DFT results

Q: What does r²SCAN give for PrOs2B2 in #70?
A: The avg. on-site spring constant k of Pr is 112 N/m, the avg. on-site spring constant k of Os is 316 N/m and the avg. on-site spring constant k of B is 203 N/m.

Task: estimate the r²SCAN+U result for Y3MoO6 in R-3.
Answer: avg. on-site spring constant k of Y 251 N/m, avg. on-site spring constant k of Mo 354 N/m and avg. on-site spring constant k of O 174 N/m

Q: What does r²SCAN+rVV10 give for RbKCd2P2 in P-3m1?
A: The avg. on-site spring constant k of Rb is 30 N/m, the avg. on-site spring constant k of K is 31 N/m, the avg. on-site spring constant k of Cd is 95 N/m and the avg. on-site spring constant k of P is 107 N/m.

Task: estimate the r²SCAN+rVV10 result for CsGdZnTe3 in Cmcm.
Answer: avg. on-site spring constant k of Cs 26 N/m, avg. on-site spring constant k of Gd 99 N/m, avg. on-site spring constant k of Zn 71 N/m and avg. on-site spring constant k of Te 84 N/m